Al replacing Si at the (131) twin boundary of C54-type TiSi2, solute loading 1.37 atoms nm⁻², a the shortest axis, c the longest
functional: DFT-PBEsol
remark: not checked against measurements
segregation energy from the same sort of site in bulk TiSi2 (negative if bound) (most stable site): -0.26 eV